First-principles data

ZnS (P3m1), at p = 4 GPa by DFT-HSE06 -> calculated energy band gap 3.5 eV [experimental value: ZnS (phase not stated) at ambient pressure: band gap = 3.6 eV (bulk)]
Pb2YNbO6 (C2/m) by DFT-PBEsol -> directionally averaged hole effective mass (harmonic mean) 0.761 m₀, median optical transition energy E_med 5.598 eV